Computed values

crystal & symmetry & functional & highest zone-centre vibration of the computed cell [cm⁻¹] \\
\hline
Be4O3Te & P-43m & PET-OMat-S (machine-learned potential) & 775.2 \\